{"formula": "the sublimation Zr2(C12H22N2Si2)2(NMe2)4(s) → Zr2(C12H22N2Si2)2(NMe2)4(g)", "case": "molecular crystal, space group C2/c, 2 formula units per primitive cell", "xc": "r2SCAN-D4//rev-vdW-DF2", "remark": "the same calculation in rev-vdW-DF2 missed its lab check on differences between like compounds", "magnitude of the static lattice energy (vibrations neglected) [kJ mol⁻¹]": 179.0, "Δ_subH at 298 K (approximated by static Δ_subE − 2RT) [kJ mol⁻¹]": 174.1, "ΔE_disp (D4 part of the static sublimation energy) [kJ mol⁻¹]": 134.1}
{"formula": "4H-SiC", "sg": "P63mc", "case": "Ge on Si's site next to O on C's site, in its lowest form at each charge", "xc": "DD-r2SCAN", "remark": "not checked against measurements", "defect relaxation volume for q = 0 [Å³]": 5.1, "strain derivative of the formation energy in charge state 0 under tensile biaxial strain in the (001) plane [meV/%]": -96, "strain derivative of the defect formation energy for uniaxial stress along [100] (tensile strain positive), charge state 0, minimum over defect orientations [meV/%]": -117, "strain derivative of the defect formation energy for uniaxial stress along [100] (tensile strain positive), charge state 0, maximum over defect orientations [meV/%]": 97}
{"formula": "non-crystalline In–Ga–Zn oxide with [In]:[Ga]:[Zn] = 3:1:1", "case": "Ga atom (neighbours O at 1.83, 1.88 and 1.88 Å; H at 1.63 Å; nearest metal Ga at 3.14 Å; 1.63 Å from the defect) at an O vacancy holding two H (charge 0; as two H on metals; the missing O was bonded to 2 In and 1 Ga; nearest metals In at 1.8 Å, Ga at 2.0 Å, In at 2.9 Å, Zn at 3.1 Å and In at 3.3 Å)", "xc": "LAK ΔSCF on r2SCAN geometries", "remark": "not checked against measurements; a learned potential made the glass; includes a lasting rearrangement of the glass", "Ga 2p core-level binding energy shift relative to the Ga average in the defect-free film [eV]": 0.40}
{"formula": "α-aluminium oxide", "case": "copper–nitrogen defect pair (Cu_{i}–N_{O}), q = +2, S = 1, approximate C1 symmetry", "xc": "r2SCAN on HSE06 geometries", "total spin population on the Al atoms [electrons]": 0.01, "total spin population on the Cu atoms [electrons]": 0.87, "total spin population on the N atoms [electrons]": 0.39, "total spin population on the O atoms [electrons]": 0.73}
{"formula": "aqueous ([GeF2(OH)3]⁻ + 2 H⁺)/([GeF2(OH)]⁻ + 2 H2O) half-cell (n = 2)", "xc": "PBE0-D3(BJ)/SMD//B3LYP-D4 with no outer waters", "remark": "the same calculation in ωB97M-V/SMD missed its lab check; the method's mean absolute error on like measurements is 0.38 V", "standard-state reduction potential referenced to SHE [V]": -0.13}
{"formula": "zinc blende ZnO with Li on 4.17% of the cation sites and Al on 4.17% of the cation sites", "case": "stress-free, one quasi-random Zn44Li2Al2O48 cell", "xc": "HSE06 on r2SCAN+rVV10 geometries", "remark": "not checked against measurements", "ΔE_v relative to wurtzite (anion alignment) [eV]": 0.08, "conduction-band offset relative to the wurtzite phase, aligned at the anions [eV]": -0.14}
{"formula": "monoclinic HfO2", "sg": "P21/c", "case": "Al on Hf's site next to W on Hf's site, in its lowest form at each charge", "xc": "DFT-r2SCAN", "remark": "the supercell may bias an open shell's anisotropy; not checked against measurements", "lowest principal value of the defect elastic dipole, q = -1, Fermi energy at the valence-band maximum (expansion positive) [eV]": -19.7, "intermediate principal double-force moment of the defect (elastic dipole, positive = expansive), charge -1, Fermi level at the top of the valence band [eV]": -6.4, "highest principal component of the elastic dipole tensor, P_max (charge state -1, Fermi level at the valence band maximum, positive for expansion of the host) [eV]": -4.9}
{"formula": "the reaction CO2* → CO* + O* on Al-terminated RuAl(100) precovered with 11.2 CO per nm²", "case": "1.07 nm² cell", "xc": "harmonic transition-state theory on rev-vdW-DF2", "remark": "this method missed its lab check on clean surfaces' barriers; an adsorbed state may be short-lived; the layer rearranges into a higher form than its reference, and a lower one may exist", "log10 k_f(200 °C) in s⁻¹": 1.2, "log10 k_f(300 °C) in s⁻¹": 2.8, "log10 k_f(400 °C) in s⁻¹": 4.0}
{"formula": "gas-phase formation of Al(SiHCl2)Cl2 and HCl from AlCl3 and SiH2Cl2 by silylation", "xc": "ωB97X-D3(BJ)", "change in entropy from reactants to products at 298 K and 1 bar [J/(mol K)]": 1.6}
{"formula": "amorphous SiO2 with 4.1 OH per nm²", "case": "reaction O-H* + O-AlBr2* → (O)2AlBr* + HBr (later ligand exchange; following O-H* + AlBr3 → O-AlBr2* + HBr; the grafted Al is bonded to one O and one OH of the surface), 1.45 nm² cell", "xc": "ωB97M-V//r2SCAN+rVV10", "remark": "not checked against measurements; one patch of a glass that a learned potential made", "ΔE_rxn (separated products, best site found) [eV]": 1.32}
{"formula": "cubic Y2O3", "sg": "Ia-3", "case": "Ti on Y's site, charge +2, spin 1/2, on the Y site with 6 O at a mean 2.28 Å, about C1 symmetry, nucleus: O with 4 Y at 2.21 to 2.38 Å, 2.75 Å from the atom with the most spin", "xc": "DFT-HSE06", "remark": "the sign means little, as η is near 1", "quadrupolar coupling constant χ of oxygen-17 [MHz]": -1.22, "EFG asymmetry parameter η": 0.90}
{"formula": "cubic ordered In0.25Al0.75P", "sg": "P-43m", "case": "ruthenium at an interstitial site (Ru_{i}), ordered phase of the alloy, optimal growth conditions for incorporation, Ru chemical potential -0.72 eV relative to its elemental reference", "xc": "r2SCAN with HSE06 band edges", "remark": "a lower state may be missing; not checked against measurements", "formation energy at the VBM for charge state +2 [eV]": 1.14, "formation energy at the VBM for charge state +1 [eV]": 1.96, "formation energy at the VBM for charge state 0 [eV]": 3.24, "formation energy at the VBM for charge state -1 [eV]": 5.27, "formation energy at the VBM for charge state -2 [eV]": 7.32, "formation energy (E_F = E_g/2) [eV]": 3.16}
{"formula": "wurtzite GaN with 16.7% Li and 16.7% Ta on the cation sublattice", "case": "fully relaxed Ga32Li8Ta8N48 supercell, one special quasi-random structure", "xc": "DFT-HSE06", "remark": "not checked against measurements", "lattice parameter a [Å]": 3.268, "cell length c [Å]": 5.136}
{"formula": "Ru(0001), with a quarter layer of O in hcp hollows (2×2)", "case": "band of the rock of CH3 bonded to C (mixed with the twist of CH2 bonded to C and Zn; the 3rd highest in wavenumber of 4 such; 3 modes per cell) at the reacting site after the step ZnEt2 → ZnEt* + Et*, 1.0 nm² cell", "xc": "r2SCAN+rVV10", "remark": "not checked against measurements; the product may have lower forms", "out-of-plane IR intensity per cell [km/mol]": 1.6}
{"formula": "bare buckled-dimer Ge(100)-p(2×2) surface", "case": "band of the torsion of CH3 bonded to N (mixed with the skeletal bend at Hf bonded to two Ge and three N; 4 modes per cell) at the reacting site after the step Hf(NMe2)4 → Hf(NMe2)3* + NMe2*, computational cell 1.3 nm² in area", "xc": "DFT-PBEsol", "remark": "another conformer than in r2SCAN+rVV10; the product may have lower forms", "intensity-weighted band centre (harmonic) [cm^-1]": 301}
{"formula": "rutile GeO2:Mo (P42/mnm) with Mo_Ge on 2.08% of Ge sites, 7.5×10²⁰ cm⁻³", "case": "periodically doped with neutral impurities, r2SCAN cell parameters from before doping, excluding SOC", "xc": "TASK on r2SCAN geometries", "remark": "not checked against measurements; other states lie between the host-like edges", "calculated occupied–unoccupied gap of the doped cell on the sampled k-grid [eV]": 0.571}
{"formula": "β-trisilicon tetranitride", "case": "substitutional lead impurity at the silicon site (Pb_{Si}), charge -1, spin 1/2, about Cs symmetry, nucleus: Si with 4 N at 1.66 to 1.76 Å, 3.22 Å from the atom with the most spin, mean of 2 alike", "xc": "r2SCAN on HSE06 geometries", "remark": "this charge is never the stable one; the isotropic part lacks core polarization", "²⁹Si Fermi contact term [MHz]": 4.21, "anisotropic ²⁹Si hyperfine constant b (A∥ = a + 2b) [MHz]": -1.19}
{"formula": "Ti(CH3)Cl3* on Si/Ti-terminated Ti5Si3(0001)", "xc": "RPBE//rev-vdW-DF2", "remark": "the same calculation in rev-vdW-DF2 missed its lab check; the program warned about an electronic state; some starts fell apart, so it may be short-lived", "adsorption energy, with more negative values meaning stronger binding [eV]": -1.39, "formation energy taking Ti(s), CH4(g), HCl(g) and H2(g) as the reference states [eV]": -4.21}
{"formula": "amorphous In-Ga-Zn oxide (In:Ga:Zn = 1:1:4)", "case": "O atom (bonded to 4 Zn at 1.89 to 2.41 Å), defect-free, quenched sample 6", "xc": "LAK on r2SCAN geometries", "remark": "such values missed their lab check; a learned potential made the glass", "C_Q (e²qQ/h) of ¹⁷O [MHz]": 1.96}
{"formula": "Co", "sg": "P63/mmc", "case": "free-standing 0.79 nm thick (0001) film, 4 atomic layers, with 9.6 O atoms/nm² adsorbed in an ordered layer on the top face", "xc": "DFT-PBEsol", "relaxed interlayer spacing d_1,2 (layers numbered from the top) [Å]": 1.976, "relaxed interlayer spacing d_2,3 (layers numbered from the top) [Å]": 2.019, "relaxed interlayer spacing d_3,4 (layers numbered from the top) [Å]": 1.924}
{"formula": "silicon-rich hydrogenated amorphous silicon nitride (SiN:H) with 13% H (modelled as Si52N56H16)", "case": "reaction Si-H + H2 → Si-H + H2 of one molecule with one Si-H bond, at one 1.49 Å bond picked as typical, with the attacked Si bonded to 1 H, 1 N and 2 Si, and the leaving H to 1 Si", "xc": "rev-vdW-DF2 on r2SCAN+rVV10 geometries", "remark": "the same calculation in r2SCAN+rVV10 missed its lab check on reaction energies; the glass is a bond-switching model; an exchange, so it measures only a rearrangement of the glass", "reaction energy E_rxn (w.r.t. the isolated molecule and bare glass, by-product outgassed, negative if downhill) [eV]": 0.00}
{"formula": "ZrSiO4", "sg": "I41/amd", "case": "Al on Si's site next to interstitial H, charge 0, atom: Al with 4 O at 1.70 to 1.80 Å, part of the defect", "xc": "r2SCAN ΔSCF", "remark": "such values missed their lab check, which had only other elements", "Al 2p core-level binding energy shift relative to substitutional Al on the Si site in charge state -1 [eV]": 0.79, "initial-state contribution to the Al 2p core-level shift relative to substitutional Al on the Si site in charge state -1 [eV]": 0.74, "core-hole screening contribution to the Al 2p binding-energy shift with respect to substitutional Al_Si with charge -1 [eV]": 0.05}
{"formula": "amorphous indium-zinc oxide (1:5 In:Zn)", "case": "In atom (bonded to 6 O at 2.06 to 2.31 Å), quenched structure 3, no defects", "xc": "LAK on r2SCAN geometries", "remark": "such values missed their lab check, which had only other elements; a learned potential made the glass", "quadrupole coupling constant C_Q of ¹¹⁵In [MHz]": -256}
{"formula": "non-crystalline In–Ga–Zn oxide with [In]:[Ga]:[Zn] = 2:3:1", "case": "O atom (bonded to 2 Ga and 1 Zn; 2.47 Å from the defect) at interstitial H (charge -1; as a hydroxyl; nearest metals Ga at 2.5 Å, In at 2.7 Å, Ga at 2.9 Å, In at 2.9 Å and Ga at 3.1 Å)", "xc": "DFT-r2SCAN", "remark": "such values missed their lab check; a learned potential made the glass; metals trap two of the electrons, and in HSE06 such forms are almost never as stable as charge +1", "C_Q (e²qQ/h) of ¹⁷O [MHz]": 4.83, "EFG asymmetry parameter η": 0.59}